Simulation summary

GaLiGeSe4 (I-4) by r2SCAN, static, by perturbation theory -> powder-averaged static SHG coefficient 26.98 pm/V, maximum static SHG coefficient for parallel polarizations 36.86 pm/V
AlZnSbTe (Cc) by r2SCAN, static, by perturbation theory -> powder-averaged static SHG coefficient 62.27 pm/V, maximum static SHG coefficient for parallel polarizations 88.16 pm/V
YAB (YAl3B4O12) (R32) by r2SCAN, static, by perturbation theory -> powder-averaged static SHG coefficient 1.27 pm/V, maximum static SHG coefficient for parallel polarizations 1.84 pm/V
TiSrLi2O4 (I-42m) by r2SCAN, static, by perturbation theory -> powder-averaged static SHG coefficient 3.59 pm/V, maximum static SHG coefficient for parallel polarizations 4.90 pm/V
HfNa2H6 (P-62m) by r2SCAN, static, by perturbation theory -> powder-averaged static SHG coefficient 1.08 pm/V, maximum static SHG coefficient for parallel polarizations 1.56 pm/V
AlCsH4 (F-43m) by r2SCAN, static, by perturbation theory -> powder-averaged static SHG coefficient 0.19 pm/V, maximum static SHG coefficient for parallel polarizations 0.26 pm/V
Pb2BO3I (P321) by r2SCAN, static, by perturbation theory -> powder-averaged static SHG coefficient 3.09 pm/V, maximum static SHG coefficient for parallel polarizations 4.48 pm/V
BaSbS2F (P21) by r2SCAN, static, by perturbation theory -> powder-averaged static SHG coefficient 18.16 pm/V, maximum static SHG coefficient for parallel polarizations 39.79 pm/V
AlKHF3 (P4bm) by r2SCAN, static, by perturbation theory -> powder-averaged static SHG coefficient 0.59 pm/V, maximum static SHG coefficient for parallel polarizations 0.71 pm/V
CaTaO4H (Cm) by r2SCAN, static, by perturbation theory -> powder-averaged static SHG coefficient 5.12 pm/V, maximum static SHG coefficient for parallel polarizations 6.94 pm/V
Sc2Li4Si2O9 (P1) by r2SCAN, static, by perturbation theory -> powder-averaged static SHG coefficient 1.84 pm/V, maximum static SHG coefficient for parallel polarizations 2.69 pm/V
Ba4ZrB9N9F12 (C2) by r2SCAN, static, by perturbation theory -> powder-averaged static SHG coefficient 3.64 pm/V, maximum static SHG coefficient for parallel polarizations 5.30 pm/V